Simulation summary

Compound, Space group, Method, Result
monoclinic SnGe2F6, C2/c, r2SCAN+rVV10, principal EFG component V_zz at the Sn site -13.5 ×10²¹ V/m²; asymmetry parameter of the electric field gradient at Sn 0.78; principal EFG component V_zz at the Ge site -19.3 ×10²¹ V/m²; asymmetry parameter of the electric field gradient at Ge 0.43; Ge NQCC (absolute value) 91.4 MHz; position of the highest-frequency peak in the germanium NQR spectrum 15.0 MHz
trigonal Rb2Sn2Ge2O7, P-3m1, DFT-r2SCAN, principal EFG component V_zz at the Rb site 1.67 ×10²¹ V/m²; asymmetry parameter of the electric field gradient at Rb 0.00; Rb NQCC (absolute value) 5.40 MHz; position of the highest-frequency peak in the rubidium NQR spectrum 2.70 MHz; principal EFG component V_zz at the Sn site -24.5 ×10²¹ V/m²; asymmetry parameter of the electric field gradient at Sn 0.00